{"formula": "YPdPb", "sg": "P-62m", "xc": "r²SCAN", "imaginary part of the interband dielectric function at 3 eV": 19, "imaginary part of the interband dielectric function at 5 eV": 7.7}
{"formula": "TaV₅S₂", "sg": "Immm, #71", "xc": "r²SCAN", "imaginary part of the interband dielectric function at 3 eV": 22, "imaginary part of the interband dielectric function at 5 eV": 10}
{"formula": "Au₆Zn", "sg": "P4/mmm, #123", "xc": "r²SCAN", "imaginary part of the interband dielectric function at 0.5 eV": 75, "imaginary part of the interband dielectric function at 0.75 eV": 60, "imaginary part of the interband dielectric function at 1 eV": 37, "imaginary part of the interband dielectric function at 1.25 eV": 34, "imaginary part of the interband dielectric function at 1.5 eV": 17, "imaginary part of the interband dielectric function at 2 eV": 7.1}
{"formula": "Rh₄PdPt₄", "sg": "I4/mmm, #139", "xc": "r²SCAN", "imaginary part of the interband dielectric function at 0.5 eV": 172, "imaginary part of the interband dielectric function at 0.75 eV": 112, "imaginary part of the interband dielectric function at 1 eV": 69, "imaginary part of the interband dielectric function at 1.25 eV": 53, "imaginary part of the interband dielectric function at 1.5 eV": 42, "imaginary part of the interband dielectric function at 2 eV": 27}